DFT results

Within r2SCAN+rVV10, cinnabar (HgS) (space group P3$_{2}$21) is found to have a density of 8.11 g/cm³, an energy above competing phases of -158 meV/atom and a cohesive energy of 2.15 eV/atom. When it is measured, the density is 8.1 g/cm³ (trigonal, red, 293 K). When HgS (phase not stated) is measured, the cohesive energy is 95 kcal/mol. Within r²SCAN, rhombohedral Ba$_{2}$Mg$_{17}$ (space group R$\bar{3}$m) is found to have a density of 2.26 g/cm³, an energy above competing phases of -7 meV/atom, a cohesive energy of 1.81 eV/atom and a states at Fermi level of 0.51 per eV per atom. orthorhombic BaGeO$_{6}$Sr$_{2}$ (space group Cmc2$_{1}$) was studied in r2SCAN+rVV10, where its density equals 5.10 g/cm³ and its cohesive energy equals 5.26 eV/atom. Within r²SCAN, Ba4Ni3O10 (space group Cmce) is found to have a density of 6.32 g/cm³, an energy above competing phases of 36 meV/atom and a cohesive energy of 4.99 eV/atom.